Q: What does rev-vdW-DF2 give for Pt₂ScTe₆ [P-3m1]?
A: The E_f is -0.60 eV atom⁻¹.

Task: estimate the r2SCAN result for Ba₂In [Pnma].
Answer: E_f -0.43 eV atom⁻¹

Task: estimate the optB86b-vdW result for Ta₂NbS₆ [P-31m].
Answer: E_f -1.11 eV atom⁻¹

Q: What does optB86b-vdW give for ilmenite TiSnO₃?
A: The E_f is -2.50 eV atom⁻¹.

Task: estimate the r2SCAN result for Ca2GaSn [Amm2].
Answer: E_f -0.68 eV atom⁻¹

Q: What does r2SCAN give for antiperovskite Co₃ZnN?
A: The E_f is -0.05 eV atom⁻¹.

Task: estimate the r2SCAN result for Zr3Ru3SiP2 [P-62m].
Answer: E_f -1.19 eV atom⁻¹

Task: estimate the r2SCAN result for molybdenum difluoride dioxide [R3].
Answer: E_f -2.38 eV atom⁻¹
Experimentally, MoO2F2 (phase not stated) has a formation enthalpy of -1200 kJ/mol (298 K).

Q: What does r2SCAN give for KBa₂H₂I₃ [I4mm]?
A: The E_f is -1.48 eV atom⁻¹.

Q: What does r2SCAN give for BaZnAsH [P3m1]?
A: The E_f is -0.87 eV atom⁻¹.

Q: What does r2SCAN give for KCu₄As₂ [R-3m]?
A: The E_f is -0.23 eV atom⁻¹.

Task: estimate the r2SCAN+rVV10 result for strontium thiocyanate [C2/m].
Answer: E_f -0.54 eV atom⁻¹

Task: estimate the r2SCAN result for Mg3Hg [I4/mmm].
Answer: E_f -0.12 eV atom⁻¹
Experimentally, Mg3Hg (phase not stated) has a formation enthalpy of -84.5 kJ/mol, or -0.219 eV/atom (298 K, Knudsen effusion mass spectrometry).

Task: estimate the r2SCAN+rVV10 result for K3In2As3 [Cmce].
Answer: E_f -0.59 eV atom⁻¹

Q: What does rev-vdW-DF2 give for CaPbBr₄ [P2₁/c]?
A: The E_f is -1.49 eV atom⁻¹.

Q: What does r2SCAN give for Zr3NbFe8 [R3m]?
A: The E_f is -0.14 eV atom⁻¹.

Task: estimate the r2SCAN+rVV10 result for manganese selenide [P4/nmm].
Answer: E_f -0.88 eV atom⁻¹
When MnSe (α, Fm-3m) is measured, the formation enthalpy is -177.9 kJ/mol, or -0.9219 eV/atom (298.15 K, evaluated from high-temperature and solubility data).

Q: What does r2SCAN give for cubic zirconium carbide?
A: The E_f is -1.00 eV atom⁻¹.
Measurements on ZrC (Fm-3m) find a formation enthalpy of -48.5 kcal/mol, or -1.05 eV/atom (298 K).

Q: What does PBEsol give for LiCd₃ [I4/mmm]?
A: The E_f is -0.19 eV atom⁻¹.

Task: estimate the r2SCAN+rVV10 result for WMoO6 [Pc].
Answer: E_f -2.20 eV atom⁻¹

Task: estimate the r2SCAN result for Zr₂ReRh [Fm-3m].
Answer: E_f -0.61 eV atom⁻¹

Q: What does r2SCAN give for SrCuH [R-3m]?
A: The E_f is -0.26 eV atom⁻¹.

Task: estimate the r2SCAN result for Pt₃HgTl₂ [P6/mmm].
Answer: E_f -0.14 eV atom⁻¹

Task: estimate the PBEsol result for NaN3 [C2/m].
Answer: E_f -0.15 eV atom⁻¹
When NaN3 (R-3m) is measured, the formation enthalpy is 21.71 kJ/mol (298 K).